Computed values

tetragonal V₂RhPt (space group P4/mmm); PET-OMat-S (machine-learned potential); elastic stiffness constant C44 142.9 GPa; ν (Hill average) 0.285; polycrystalline longitudinal elastic wave velocity vl 5.621 km/s; vt (polycrystal) 3.085 km/s; ΘD (elastic) 425.0 K
GaVO4 (space group I41/amd); PET-MAD-S 1.6+D3(BJ) (machine-learned potential); elastic stiffness constant C44 100.3 GPa; ν (Hill average) 0.375
trigonal Mg₂CdS₂Te (space group P3m1); SevenNet-0 (machine-learned potential); elastic stiffness constant C44 18.11 GPa; ν (Hill average) 0.363; polycrystalline longitudinal elastic wave velocity vl 4.282 km/s; vt (polycrystal) 1.985 km/s; ΘD (elastic) 239.3 K
Er2TeS (space group R-3m); PET-OMat-S (machine-learned potential); elastic stiffness constant C44 55.17 GPa; ν (Hill average) 0.316; polycrystalline longitudinal elastic wave velocity vl 3.763 km/s; vt (polycrystal) 1.952 km/s; ΘD (elastic) 224.7 K
trigonal Cd₃Zn₅S₆Te₂ (space group P3m1); Stillinger-Weber (force field); elastic stiffness constant C44 30.07 GPa; ν (Hill average) 0.310; polycrystalline longitudinal elastic wave velocity vl 5.309 km/s; vt (polycrystal) 2.787 km/s; ΘD (elastic) 322.6 K
VRh8 (space group I4/mmm); GFN1-xTB (tight binding); elastic stiffness constant C44 122.9 GPa; ν (Hill average) 0.265; polycrystalline longitudinal elastic wave velocity vl 5.255 km/s; vt (polycrystal) 2.971 km/s; ΘD (elastic) 413.9 K
Hf2Co2Zn (space group P4/mbm); PET-OMat-S (machine-learned potential); elastic stiffness constant C44 64.55 GPa; ν (Hill average) 0.371; polycrystalline longitudinal elastic wave velocity vl 3.885 km/s; vt (polycrystal) 1.760 km/s; ΘD (elastic) 236.0 K
tetragonal Ni₄Cu₂InGa (space group I4/mmm); PET-OMat-S (machine-learned potential); elastic stiffness constant C44 96.72 GPa; ν (Hill average) 0.308; polycrystalline longitudinal elastic wave velocity vl 5.215 km/s; vt (polycrystal) 2.746 km/s; ΘD (elastic) 393.6 K
rhombohedral Al₇As₅Sb₂ (space group R3m); PET-OMAD-S+D3(BJ) (machine-learned potential); elastic stiffness constant C44 28.70 GPa; ν (Hill average) 0.290; Vickers hardness (empirical model) 4.844 GPa; polycrystalline longitudinal elastic wave velocity vl 5.193 km/s; vt (polycrystal) 2.826 km/s; ΘD (elastic) 326.1 K
tetragonal VMo₅Si₂ (space group P4̄m2); MACE-MPA-0 (machine-learned potential); elastic stiffness constant C44 107.3 GPa; ν (Hill average) 0.302; polycrystalline longitudinal elastic wave velocity vl 7.114 km/s; vt (polycrystal) 3.790 km/s; ΘD (elastic) 515.5 K
rhombohedral SrPbH₆ (space group R3̄); PET-MAD-S 1.6 (machine-learned potential); elastic stiffness constant C44 1.77 GPa; ν (Hill average) 0.358; polycrystalline longitudinal elastic wave velocity vl 3.013 km/s; vt (polycrystal) 1.416 km/s; ΘD (elastic) 206.8 K
tetragonal ZrTiCoSi₂ (space group I4̄m2); SevenNet-l3i5 (machine-learned potential); elastic stiffness constant C44 55.98 GPa; ν (Hill average) 0.347; polycrystalline longitudinal elastic wave velocity vl 6.224 km/s; vt (polycrystal) 3.016 km/s; ΘD (elastic) 406.4 K
hexagonal YNi₂Ga (space group P6₃/mmc); PET-OMat-S (machine-learned potential); elastic stiffness constant C44 36.58 GPa; ν (Hill average) 0.299; polycrystalline longitudinal elastic wave velocity vl 4.734 km/s; vt (polycrystal) 2.535 km/s; ΘD (elastic) 331.8 K
tetragonal SrMgPd₂Hg (space group I4̄m2), cell parameters taken from SrMgPd₂Zn; PET-MAD-S 1.6 (machine-learned potential); elastic stiffness constant C44 20.85 GPa; ν (Hill average) 0.398; polycrystalline longitudinal elastic wave velocity vl 3.716 km/s; vt (polycrystal) 1.527 km/s; ΘD (elastic) 187.3 K
rhombohedral W₂GaC (space group R3m), cell parameters taken from Nb₂GaC; PET-OMAD-S (machine-learned potential); elastic stiffness constant C44 68.72 GPa; ν (Hill average) 0.271; polycrystalline longitudinal elastic wave velocity vl 4.170 km/s; vt (polycrystal) 2.338 km/s; ΘD (elastic) 320.2 K
tetragonal V₃Mn₂Al (space group P4/mmm); PET-OMat-S (machine-learned potential); elastic stiffness constant C44 87.44 GPa; ν (Hill average) 0.309; polycrystalline longitudinal elastic wave velocity vl 6.659 km/s; vt (polycrystal) 3.502 km/s; ΘD (elastic) 500.0 K